HSE06 on r2SCAN geometries gives an In atom (with a share of the trapped electrons; neighbours O at 2.15, 2.18 and 2.19 Å; nearest metal Ga at 2.77 Å; 1.6 Å from the defect) at an O vacancy (charge 0; the missing O was bonded to 1 In and 1 Ga; nearest metals In at 1.6 Å, Ga at 1.6 Å, In at 3.2 Å, Zn at 3.6 Å and Ga at 3.8 Å) in amorphous InGaZnO4 of low density (4.75 g/cm³) (remark: such values missed their lab check, which had only other elements; a learned potential made the glass) an indium-115 quadrupolar coupling C_Q of -333 MHz and a quadrupole asymmetry parameter η of 0.66.